First-principles data

| Crystal | Symmetry | Case | Method | Remark | Result | experiment |
|---|---|---|---|---|---|---|
| CuGa2PtY | P4/nmm | - | r2SCAN | - | density of states within about 0.4 eV of the Fermi energy 0.486 states/eV per atom | - |
| In3PtZr4 | P4/mmm | - | r2SCAN | - | atomic volume 21.0 Å3/atom | - |
| CrMoP4 | Cm | - | r2SCAN | - | P–neighbour distance averaged over the 6 closest atoms 2.469 Å | - |
| FePd8 | I4/mmm | neutral O_i, 27-atom supercell | HSEsol | doubtful | total magnetic moment per cell 20.54 Bohr magnetons | - |
| Hf3SSe5 | Cm | - | HSE06+D3 | - | atomic volume 25.1 Å3/atom | - |
| O2Pb | Pnma | (100) surface plane, 8.1 Å thick | WC | doubtful | electron work function 7.03 eV | - |
| AlGdNi | P-62m | - | r2SCAN | - | density of states within about 0.4 eV of the Fermi energy 0.674 states/eV per atom; spin polarization near the Fermi level 7.59 %; largest local magnetic moment (spin contribution) 7.167 Bohr magnetons | - |
| CdO | Pm-3n | (111) surface, 5.4 Å film | HSE06 | - | computed minimum direct band gap 2.470 eV | CdO (Fm-3m): smallest direct gap = 2.29 eV (polycrystal, optical, degenerate n-type, annealed at 1000 C, Burstein-shifted, photocurrent spectroscopy) |
| AlCNb2 MAX phase | - | Bi_Nb, on 1 of 16 sublattice sites | HSE06 | - | density of states within about 0.4 eV of the Fermi energy 0.308 states/eV per atom | - |
| CrF5SZn | P1 | Hg_Zn (4-fold site), on 1 of 4 sublattice sites | rMS-RPBEl | - | computed maximum bandgap in the neighbourhood of the Fermi energy 1.145 eV; computed electronic gap between occupied and empty levels 1.145 eV | - |
| TiMo2 | P-3m1 | (10-10) surface, 7.6 Å film | r2SCAN+rVV10+SOC | doubtful: it includes the strain energy of another functional's geometry | E_surf 3.20 J/m2 | - |
| GaRu2Sc4Zn | R-3m | - | PET-MAD-S 1.6 (machine-learned potential) | - | bulk modulus 105 GPa | - |
| Pb5STe4 | C2/m | (010) surface, 9.0 Å film | BEEF-vdW | - | electron affinity (EA) 3.94 eV | - |
| Ti5Te4 | I4/m | Hf substituting for Ti (7-fold site), 1 in 15 | PBEsol | - | substitution energy E_sub 0.21 eV | - |
| Mo10NbTa | C2/m | - | r2SCAN | - | bulk modulus 260 GPa | - |
| HfCrRuAl | F-43m | - | AM05 | - | largest local magnetic moment (spin contribution) 2.671 Bohr magnetons | - |